First-principles data

## TiO (P-62m), +3% biaxial strain in the (0001) plane
MN15-L results
electronic DOS in a window of about ±0.2 eV centered on the Fermi energy: 0.107 states/eV per atom

## 1T-tantalum diselenide
DFT (LDA) results
electronic DOS in a window of about ±0.2 eV centered on the Fermi energy: 0.469 states/eV per atom
mean magnitude of the group velocity on the Fermi surface: 5.954 10⁵ m/s

## hexagonal Ge2Si3 (#194)
DFT-PBEsol results
electronic DOS in a window of about ±0.2 eV centered on the Fermi energy: 0.351 states/eV per atom

## rhombohedral In2Ga3As3Bi2 (#160), cell parameters taken from In2Ga3As3Sb2
N12 results
electronic DOS in a window of about ±0.2 eV centered on the Fermi energy: 0.109 states/eV per atom

## trigonal Rh2Ga2Sn (#164)
DFT-r2SCAN results
electronic DOS in a window of about ±0.2 eV centered on the Fermi energy: 0.469 states/eV per atom

## tetragonal Hf2PdPt3 (#99), cell parameters taken from Hf2PdAu3
AM05 results
electronic DOS in a window of about ±0.2 eV centered on the Fermi energy: 0.560 states/eV per atom

## Sc2Si3 (Imm2)
DFT-PBEsol results
electronic DOS in a window of about ±0.2 eV centered on the Fermi energy: 0.435 states/eV per atom
Drude ħω_p (rms average over x, y and z): 3.306 eV
(ρλ)_avg over directions: 20.35 10⁻¹⁶ Ω m²

## orthorhombic ZrTiPt (#74)
HISS results
electronic DOS in a window of about ±0.2 eV centered on the Fermi energy: 0.422 states/eV per atom

## orthorhombic TiHfW2N4 (#25)
DFT-HSE06 results
electronic DOS in a window of about ±0.2 eV centered on the Fermi energy: 0.171 states/eV per atom
spin polarization near the Fermi level: -25.21 %
maximum local spin moment: 0.151 μ_B

## cubic WSi (#198)
MS1 results
electronic DOS in a window of about ±0.2 eV centered on the Fermi energy: 0.555 states/eV per atom

## Ta2Cu (I4/mmm)
DFT (LDA) results
electronic DOS in a window of about ±0.2 eV centered on the Fermi energy: 0.732 states/eV per atom
mean magnitude of the group velocity on the Fermi surface: 4.879 10⁵ m/s

## Hg3CdSSe3 (R3m)
DFT-r2SCAN results
electronic DOS in a window of about ±0.2 eV centered on the Fermi energy: 0.410 states/eV per atom

## SrAuLiSi2 (I-4m2)
r²SCAN+SOC results
electronic DOS in a window of about ±0.2 eV centered on the Fermi energy: 0.326 states/eV per atom

## tetragonal Au5AgAl (#123)
DFT (LDA) results
remark: doubtful
electronic DOS in a window of about ±0.2 eV centered on the Fermi energy: 0.309 states/eV per atom

## AlLaSn (I4/mmm)
DFT-PBEsol results
remark: doubtful: the average over energy may be far from the value at the Fermi level itself, and can even change the other way
electronic DOS in a window of about ±0.2 eV centered on the Fermi energy: 0.599 states/eV per atom

## NaAuZn2Sn (I4mm), on the lattice of SrAuZn2Sn
AM05 results
electronic DOS in a window of about ±0.2 eV centered on the Fermi energy: 0.387 states/eV per atom

## tetragonal BaCo2GeP (#107)
DFT-HSE06 results
electronic DOS in a window of about ±0.2 eV centered on the Fermi energy: 0.297 states/eV per atom

## LaYAuPd (F-43m), on the lattice of LaYIrPd
SCAN results
electronic DOS in a window of about ±0.2 eV centered on the Fermi energy: 0.658 states/eV per atom
mean magnitude of the group velocity on the Fermi surface: 5.289 10⁵ m/s

## SrAs3 (C2/m), on the lattice of BaAs3
r²SCAN+rVV10+SOC results
electronic DOS in a window of about ±0.2 eV centered on the Fermi energy: 0.048 states/eV per atom

## BaEu4Cd (P4/mmm)
HISS results
remark: doubtful: it relaxed to a cell whose proportions differ from the given one's by over 8%
electronic DOS in a window of about ±0.2 eV centered on the Fermi energy: 0.830 states/eV per atom
spin polarization near the Fermi level: 25.22 %
maximum local spin moment: 7.361 μ_B

## tetragonal Ti2NbSi2 (#127), uniaxial [110] strain of +3%
DFT-HSE06 results
electronic DOS in a window of about ±0.2 eV centered on the Fermi energy: 0.339 states/eV per atom
strain energy Es: 12.14 meV per atom
axial stress under uniaxial loading (tensile positive): 8.345 GPa

## hexagonal MgSn2 (#189)
DFT-PBEsol results
remark: doubtful
electronic DOS in a window of about ±0.2 eV centered on the Fermi energy: 0.467 states/eV per atom

## orthorhombic dititanium nitride (#58), cell parameters taken from Zr2N
HISS results
electronic DOS in a window of about ±0.2 eV centered on the Fermi energy: 0.412 states/eV per atom

## cubic MgHfIrRh (#216)
DFT-HSE06 results
electronic DOS in a window of about ±0.2 eV centered on the Fermi energy: 0.081 states/eV per atom
polycrystalline shear modulus in the Voigt-Reuss-Hill approximation: 92.45 GPa
polycrystalline Young's modulus (Hill): 238.3 GPa
elastic stiffness coefficient c11: 292.1 GPa
elastic stiffness coefficient c12: 136.0 GPa
elastic stiffness coefficient c44: 103.5 GPa